With LDA, we obtain for an antiparallel bilayer of HfS2 sliding from AbC AcB to AbC BaC stacking (at +2% biaxial strain, sites lettered from the bottom, anions in capitals) (remark: the same calculation in r2SCAN+rVV10 missed its lab check) a shear soliton width (Frenkel-Kontorova model) of 4.90 nm.

With r2SCAN+rVV10, we obtain for the band of the bend of OH bonded to Si (mixed with the Si-O stretch of OH bonded to Si; motion of the slab's own bonds; the lower in wavenumber of 2 such; one mode per cell) at the reacting site before the step O-H* + SiPh(OMe)3 → O-SiPh(OMe)2* + MeOH on a-SiO2 surface at a coverage of 4.1 OH/nm² (in-plane cell area of 1.5 nm²) (remark: such values missed their lab check in r2SCAN+rVV10; one small patch, and a learned potential made the glass; less sure, as it couples to atoms that were held) a wave number (harmonic) of 830 cm⁻¹.

Calculations on the O atom (of those within 4 Å) whose 1s level changes most at an O vacancy holding one H (charge -1; with two electrons trapped on metals) in amorphous InGaZnO4 (cooled at 3 K/ps) with LAK on r2SCAN geometries (remark: such values missed their lab check; a learned potential made the glass; some sites may ionize in a larger cell; some sites include a lasting rearrangement of the glass; most sites are probably less stable than at charge +1) yield a mean magnitude of the ¹⁷O quadrupolar coupling constant C_Q over 19 sites of 4.06 MHz, a ¹⁷O C_Q magnitude (min of 19 sites) of 2.00 MHz, a greatest magnitude of C_Q = e²qQ/h for ¹⁷O among 19 sites of 5.86 MHz and a variability (1 SD) in the magnitude of the ¹⁷O QCC (C_Q) across 19 sites of 1.18 MHz.

With PBEsol at r2SCAN's lattice, we obtain for the Cl interstitial (Cl_i) in elemental silicon (charge +1, C2 symmetry, atom: the defect's Cl, with 2 Si as neighbours) (remark: further local modes may be missing) an Einstein wavenumber ν̃_E in the stiffest direction with the remaining atoms held fixed (supercell of 64 sites, one k-point) of 378 cm⁻¹.

Calculations on the conversion of [Pb(NH3)(H2O)5]²⁺ to [Pb(NH3)2(H2O)2]²⁺ in water with uptake of one NH3 and loss of 3 H2O with DLPNO-CCSD(T)/CBS//B3LYP-D4 plus ωB97M-V/SMD solvation with no outer waters (remark: the same calculation in ωB97M-V/SMD missed its lab check; the method's mean absolute error on like measurements is 9.5 log units) yield a log10 K_assoc at T = 25 °C of 5.9.

Calculations on the gas-phase dissociative electron attachment e⁻ + tBuCHO → CH3C(CH2)(CH3)CHO + H⁻ (parent molecule: 2,2-dimethylpropanal) with ωB97M-V//ωB97X-D3(BJ) (remark: not checked against measurements) yield a thermochemical reaction threshold ΔE(0 K) of 3.55 eV.

With scalar-relativistic LDA, we obtain for a free pair of neutral boron and lead atoms (b = 0 trajectory on the lowest electronic state found, as a function of relative translational energy) (remark: not checked against measurements; lacks spin-orbit coupling, which matters here) a minimum interatomic separation R_min in a collision at 1 eV of 1.596 Å, a minimum interatomic separation R_min in a collision at 3 eV of 1.516 Å, a minimum interatomic separation R_min in a collision at 10 eV of 1.349 Å, a minimum interatomic separation R_min in a collision at 30 eV of 1.131 Å and a minimum interatomic separation R_min in a collision at 100 eV of 0.869 Å.

With LAK on r2SCAN geometries, we obtain for a Zn atom (neighbours O at 1.93, 1.95 and 2.07 Å; H at 1.77 Å; nearest metal Zn at 2.96 Å; 1.77 Å from the defect) at an O vacancy holding one H (charge +1; as H on metal; the missing O was bonded to 3 In and 1 Zn; nearest metals Zn at 2.0 Å, In at 2.1 Å, In at 2.2 Å, In at 2.7 Å and Zn at 2.8 Å) in amorphous InZnO_x (In/Zn = 1/3) (remark: such values missed their lab check; a learned potential made the glass) a C_Q(⁶⁷Zn) of 24.7 MHz and an EFG tensor asymmetry of 0.66.